Calculations on ThCr2Si2-type ScCo2Si2 with r2SCAN meta-GGA yield a λe-ph of 0.20, a partial λ of the lowest three phonon branches relative to λ_tot of 33 %, a superconducting transition temperature of 0.00 K, an anisotropic superconducting transition temperature of 0.00 K, a γ (with electron-phonon mass enhancement) of 5.6 mJ/(K² mol of formula units) and a density of states at the Fermi level for both spins of 0.40 per eV per atom.